First-principles data

Formula, Space group, System, Theory, Remark, Result
cesium hydride CsH, P-6m2, "neutral vacant Cs site, cesium-rich, 36 atoms/cell", PET-OMat-S+D3(BJ) (machine-learned potential), -, energy of formation 1.69 eV
RbTlAu2I4, I222, "(001) surface, 13.0 Å film", optB88-vdW, -, computed minimum direct energy gap 2.969 eV
ordered BiSbS1.5Te1.5, Pm, "2D sheet, thickness 1 layer", rVV10, -, mh* (harmonic average over directions) 0.429 m_e
CdZn2Te3, Imm2, -, HSE, -, computed minimum direct energy gap 1.851 eV
La-Y-Zn-In compound LaYZn2In2, P-3m1, "(11-20) face, 4.6 Å slab", PET-MAD-S 1.6 (machine-learned potential), -, γ_surf 1.16 J/m²
Li2PbF6, R3, "Mn substituting for Li (site 1 of 2), 1 in 8", r²SCAN, -, unit-cell parameter a 5.257 angstrom; unit-cell edge length c 14.38 angstrom; mean dopant-site bond length (CN = 6) 1.979 angstrom; relative change in volume per atom 3.322 %
Ba4Ga, I4/m, "neutral H interstitial, 25-atom cell", MS-PBEl, -, electronic DOS in a window of about ±0.4 eV centered on the Fermi energy 0.968 states/eV per atom
Cr-Al compound Cr3Al, Pm-3n, "substitutional Pb impurity at the Al site, site fraction 1/8", HSE, doubtful: it includes the strain energy of another functional's geometry, ΔE_sub 3.14 eV
LaY2Fe4Ni5, C2, -, r²SCAN, -, magnetization M 0.92 μB/atom
Cr4Ru, I4/m, "(100) surface, 6.4 Å film", HSE12s, -, electronic DOS in a window of about ±0.2 eV centered on the Fermi energy 0.732 states/eV per atom
indium bismuth sulfide InBiS, C2/m, "2D sheet, 3 ML", rVV10, -, me* 0.12 m_e
YZnGa2, P4/mmm, "Ca substituting for Y, 1 in 8", r²SCAN, -, electronic DOS in a window of about ±0.4 eV centered on the Fermi energy 0.336 states/eV per atom
plutonium germanide PuGe3, Pm-3m, "(111) face, 4.8 Å slab", r²SCAN, not the ground state, workfunction 3.35 eV
Ta-Nb-Pd compound TaNbPd, P4/nmm, "(100) face, 4.9 Å slab", HSEsol+SOC, -, computed bandgap 0.00 eV
Pt-Au-Ag compound PtAuAg2, C2/m, "(010) face, 5.6 Å slab", EAM (force field), -, γ_surf 1.41 J/m²
Y2Ni3B6, Cmmm, -, DFT-LDA, -, electronic DOS in a window of about ±0.4 eV centered on the Fermi energy 0.387 states/eV per atom
2H-TaS2, -, "substitutional Sn impurity at the S site, site fraction 1/16", DFT-LDA, "doubtful: the average over energy may be far from the value at the Fermi level itself, and can even change the other way", electronic DOS in a window of about ±0.4 eV centered on the Fermi energy 0.499 states/eV per atom
niobium nickel arsenide NbNiAs, Pnma, "(001) face, 7.2 Å slab", GGA-PBEsol, -, γ_surf 2.05 J/m²
Sc-Ru-Co compound Sc3Ru2Co, -, "(110) thin film, parent-cubic {110} orientation, thickness of about 9 Å, with replacement of the outermost cobalt by nickel", GGA-PBEsol, -, electronic DOS in a window of about ±0.2 eV centered on the Fermi energy 0.886 states/eV per atom
tantalum molybdenum silicide TaMoSi, P-62m, "(10-10) face, 6.0 Å slab", r²SCAN+SOC, -, computed bandgap 0.00 eV
Cu2CdSiS2Se2, P1, -, SCAN+rVV10, -, computed bandgap 0.98 eV
α-Ta2C, -, "substitutional Sn impurity at the Ta site, site fraction 1/18", DFT-LDA, doubtful: it includes the strain energy of another functional's geometry, ΔE_sub 3.28 eV
tin manganese telluride Sn2MnTe4, C2/m, -, r²SCAN, -, magnetization M 0.55 μB/atom
Ir-Cu-Al compound IrCuAl2, Cmme, "(110) face, 8.6 Å slab", GGA-PBEsol, -, γ_surf 1.81 J/m²